Simulation summary

[r²SCAN on HSE06 geometries] 2H-aluminum nitride, complex formed by Ga incorporated on the Al sublattice and a N vacancy, charge 0, spin 1/2, about C1 symmetry, nucleus: Al with 3 N at 1.87 to 1.90 Å, 3.13 Å from the atom with the most spin: quadrupole coupling constant CQ(²⁷Al) = 11.2 MHz, atomic spin population (Voronoi partitioning) = 0.144 electrons
[PBEsol on HSE06 geometries] sapphire (alumina), complex formed by Ga incorporated on the Al sublattice and Ge incorporated on the Al sublattice, charge 0, spin 1/2, about C3 symmetry, nucleus: Al with 6 O at 1.84 to 1.99 Å, 3.47 Å from the atom with the most spin, mean of 3 alike (remark: this charge is never the stable one): quadrupole coupling constant CQ(²⁷Al) = -3.19 MHz, atomic spin population (Voronoi partitioning) = 0.002 electrons